First-principles data

compound; space group; system; lab value; theory; remark; result
chromium diphosphide (CrP2); P63/mmc; -; -; mBEEF; -; calculated lowest direct band-gap energy E_dir 0.485 eV
SnHg5S6; P2/m; -; -; PET-OMat-S (machine-learned potential); -; "polycrystalline shear modulus in the Voigt-Reuss-Hill approximation 15.26 GPa; aggregate Young's modulus Y (VRH) 40.39 GPa; VRH Poisson's ratio 0.324; polycrystalline longitudinal sound velocity 2.696 km s⁻¹; transverse acoustic velocity v_T in polycrystalline form 1.376 km s⁻¹; Debye temperature Θ_D from the average sound velocity 162.4 K"
ZrHg2Sb; I-4m2; -; -; r2SCAN+SOC; -; "N(E) within ~0.2 eV of E_F 0.523 states/eV per atom; Fermi velocity averaged over the Fermi surface 4.315 10⁵ m/s"
Cu4NiAl5; P4/mmm; -; -; SOGGA11; -; ΔE_f -0.24 eV per atom
K2MnGeF6; R-3; -; -; DFT-r2SCAN; -; ΔE_f -2.73 eV per atom
Sc6Sn2O; P-3m1; -; -; DFT-PBEsol; -; cell volume per atom 19.2 Å³/atom
MgLa2CrO6; R-3; +1.6% biaxial strain in the (0001) plane; -; DFT (LDA); -; "N(E) within ~0.2 eV of E_F 0.519 states/eV per atom; spin polarisation in the vicinity of the Fermi level 100 %; highest spin magnetic moment among all atomic sites 1.549 μ_B; E_strained − E_unstrained 5.997 meV/atom; average in-plane stress (σ_xx + σ_yy)/2 (tensile > 0) 5.325 GPa"
FeCo3Au3; Cm; uniaxial strain ε = +1.5% along [100]; -; DFT-HSE06; doubtful: the cells may be in different spin or electronic states, so their differences needn't come from the stated change; magnetic moment per atom 1.35 Bohr magnetons per atom
triclinic copper tungstate; P-1; -; band gap = 2.3 eV; vdW-DF-C09; -; calculated band-gap energy 0.00 eV
LuSiO; R-3m; +3.38% [11-20]/[1-100] shear strain; -; r2SCAN-L; -; calculated lowest direct band-gap energy E_dir 1.222 eV
MnPt3Pd; Imm2; -; -; DFT-r2SCAN; "not the ground state; doubtful: it includes the strain energy of another functional's geometry"; ΔE_f -0.29 eV per atom
MnFe8Co3Pd4; P4mm; -; -; MACE-MPA-0 (machine-learned potential); -; cell volume per atom 12.8 Å³/atom